Calculated properties

Calculations on AsNb₂Ru₂Sb (Pm) with r2SCAN yield a nearest neighbours (Nb–Ru) of 2.53 Å, a nearest neighbours (Ru–As) of 2.57 Å and a nearest neighbours (Ru–Sb) of 2.63 Å.